First-principles data

At the r2SCAN+rVV10 level, Tl₃Y₂PuSe₆ (C2/m, monoclinic) shows a theoretical minimum direct energy gap of 0.92 eV and a theoretical band gap with SOC of 0.81 eV.